Calculated properties

Crystal; Space group; Theory; Remark; E_form [eV atom⁻¹]
NbW₃C₄; Fmm2, no. 42; rMS-RPBEl; doubtful: it includes the strain energy of another functional's geometry; -0.1